First-principles data

Crystal & Case & Method & Remark & ¹¹⁵In quadrupole coupling C_Q (eQV_zz/h) [MHz] & Electric-field-gradient (EFG) asymmetry η \\
\hline
amorphous InGaZnO4 of low density (5.24 g/cm³) & In atom (bonded to 4 O; to 5 O without the defect; 2.54 Å from the defect) at an O vacancy (charge +2; the missing O was bonded to 1 In, 1 Ga and 1 Zn; nearest metals In at 2.5 Å, Zn at 2.7 Å, Ga at 2.8 Å, Zn at 3.0 Å and In at 3.1 Å) & r²SCAN & such values missed their lab check, which had only other elements; a learned potential made the glass & -247 & 0.76 \\